Calculated properties

Cd₂Al₃ (P-3m1, #164) by r²SCAN+D3(BJ)+SOC -> formation energy from the elements 0.36 eV/atom